First-principles data

HSE12s run on tetragonal B2 Ba1 Ir1 Rh1 (space group I-4m2), (100) surface, 3.9 Å slab (remark: doubtful) finished: density of states within about 0.2 eV of the Fermi level = 0.519 states/eV per atom
DFT (PBEsol) run on LiCaAs (space group Pnma), (001) surface, 7.8 Å film finished: electron affinity = 1.94 eV
DFT (PBEsol) run on V3SiC (space group Pnma) finished: density of states within about 0.4 eV of the Fermi level = 0.627 states/eV per atom, shear modulus (Hill average) = 140.0 GPa, Young's modulus (Hill average) = 348.7 GPa, Poisson's ratio (Hill average) = 0.245, longitudinal speed of sound in a polycrystal = 8.526 km/s, transverse speed of sound in a polycrystal = 4.953 km/s
r2SCAN meta-GGA run on tetragonal Au12 In1 Pd3 (space group P4/mmm), neutral Pd-site vacancy (site 2 of 2), calculated in a cell of 32 atoms finished: mean outward shift of the defect site's first shell of neighbours = -0.033 Å, largest shift of a host atom = 0.072 Å
HSE06 hybrid DFT run on Ba6Au2Al (space group Fmmm), (100) surface, 5.7 Å film finished: density of states within about 0.2 eV of the Fermi level = 0.944 states/eV per atom
HSE06 hybrid DFT run on Hf2Mo3Si (space group P63/mmc), neutral Si-on-Hf antisite, 36-atom cell, from the pure elements (remark: doubtful: it includes the strain energy of another functional's geometry) finished: formation energy = 1.47 eV
r2SCAN+SOC run on Au3Sb2 (space group R-3m), Ga substituting for Sb, 1 in 14 finished: density of states within about 0.4 eV of the Fermi level = 0.429 states/eV per atom
HSE06 hybrid DFT run on trigonal Al1 Fe8 Ti3 (space group P3m1) (remark: doubtful) finished: density of states within about 0.4 eV of the Fermi level = 0.356 states/eV per atom, spin polarisation near the Fermi level = -8.25 %, largest spin moment on one atom = 2.739 μB
HSE06 hybrid DFT run on orthorhombic Al1 Mg1 N1 O1 (space group Pca21), substitutional Ca impurity at the Mg site, 1 out of 8 finished: calculated widest gap near the Fermi level = 4.204 eV, calculated gap between filled and empty levels = 4.204 eV
DFT (PBEsol) run on orthorhombic CaZrO3 (space group Pnma), Gd substituting for Ca, 1 in 8 (remark: doubtful) finished: net spin moment of the cell = 6.271 μB, largest spin moment on one atom = 6.662 μB
r2SCAN meta-GGA run on orthorhombic O5 Ta2 (space group Pbam), neutral O-site vacancy (site 3 of 3), 28-atom cell, O-rich growth conditions finished: formation energy = 6.53 eV
HSE06 hybrid DFT run on orthorhombic Mo1 Pd5 (space group Cmmm), neutral Mo-site vacancy, calculated in a cell of 36 atoms finished: density of states within about 0.4 eV of the Fermi level = 0.616 states/eV per atom
r2SCAN+SOC run on Mg5La4Y (space group P4/mmm), (101) surface, 11.4 Å film (remark: doubtful: it includes the strain energy of another functional's geometry) finished: surface energy = 0.94 J/m2
r2SCAN+rVV10 run on hexagonal Al3 Ba1 Cu2 (space group P6/mmm), neutral Al self-interstitial, 36 atoms per supercell, pure elements as reference (remark: doubtful: a label or description may not fit the structure that was computed) finished: formation energy = 1.72 eV
PBEsol+DMFT run on monoclinic As1 Se4 Ti1 (space group P2/m) finished: calculated band gap = 0.00 eV
TASK run on Na4BeAlSi4O12Cl (space group I-4), Ca substituting for Na, 1 in 8 finished: calculated widest gap near the Fermi level = 7.298 eV, calculated gap between filled and empty levels = 0.000 eV
HSE06 hybrid DFT run on tetragonal Pb4 Sn1 Te5 (space group I4/mmm), (100) surface, 9.1 Å slab finished: ionization potential = 4.78 eV
mBEEF run on Mg2AlBiO6 (space group R3), neutral Bi vacancy, 40-atom cell finished: net spin moment of the cell = 5 μB, largest spin moment on one atom = 0.656 μB
DFT (PBEsol) run on cubic Au1 Y2 Zn1 (space group Fm-3m), neutral Zn on the Au site, 32 atoms per supercell, pure elements as reference finished: formation energy = 1.00 eV
SCAN+rVV10 run on monoclinic Ge1 Hf1 N2 O1 (space group Cm), substitutional Sb impurity at the N site (next to 2 Ge and 1 Hf), 1 out of 14 finished: calculated widest gap near the Fermi level = 1.989 eV, calculated gap between filled and empty levels = 1.989 eV
TM run on khatyrkite (Al2Cu) finished: density of states within about 0.4 eV of the Fermi level = 0.339 states/eV per atom
HSE06 hybrid DFT run on triclinic Cs1 In2 K1 O2 (space group P1) finished: lattice constant a = 13.93 Å, lattice constant b = 3.576 Å, lattice constant c = 6.543 Å, density = 4.576 g/cm³, mean distance to the nearest neighbour = 2.439 Å, mean distance from K to its 3 nearest neighbours = 2.937 Å
DFT-LDA run on pyrite-type MgSe2 (space group Pa-3), I substituting for Se, 1 in 16 (remark: doubtful: it includes the strain energy of another functional's geometry) finished: substitution energy = 0.34 eV
rVV10 run on cubic Al4 Hf1 Zr1 (space group F-43m), neutral Hf-site vacancy, 24 atoms per supercell, pure elements as reference (remark: doubtful: it includes the strain energy of another functional's geometry) finished: formation energy = 2.54 eV
r2SCAN+SOC run on Cr3Si-type Nb3Pt, substitutional Pd impurity at the Nb site, 1 out of 24 finished: density of states within about 0.4 eV of the Fermi level = 0.923 states/eV per atom
rVV10 run on Nb2TiSe6 (space group C2/m), sheet, 1 layer finished: cleavage energy = 0.49 J/m2
HSE06 hybrid DFT run on hexagonal Ga2 Pd4 Sc1 Zr1 (space group P-6m2), neutral Zr self-interstitial, 32 atoms per supercell, pure elements as reference (remark: doubtful: it includes the strain energy of another functional's geometry) finished: formation energy = 0.49 eV
rev-vdW-DF2 run on hexagonal Ga1 In1 S2 (space group P63mc), 2D sheet, layer count 3 finished: hole mass (harmonic mean over directions) = 3.369 m_e
DFT (PBEsol) run on MgAl2Se4 (space group I-42m), Cl substituting for Se, 1 in 20 finished: calculated widest gap near the Fermi level = 1.732 eV, calculated gap between filled and empty levels = 0.000 eV
vdW-DF3-opt2 run on monoclinic Al1 Cl4 Ga1 (space group P21/c), (001) surface, 14.1 Å slab (remark: doubtful: it includes the strain energy of another functional's geometry) finished: surface energy = 0.15 J/m2
HSE06 hybrid DFT run on KRbMnF5 (space group Pmmm) finished: shear modulus (Hill average) = 9.31 GPa, Young's modulus (Hill average) = 24.61 GPa, largest spin moment on one atom = 3.767 μB, Poisson's ratio (Hill average) = 0.321, longitudinal speed of sound in a polycrystal = 3.402 km/s, transverse speed of sound in a polycrystal = 1.747 km/s
r2SCAN meta-GGA run on cubic Al2 N1 Sc6 (space group Fm-3m) finished: density of states within about 0.4 eV of the Fermi level = 0.826 states/eV per atom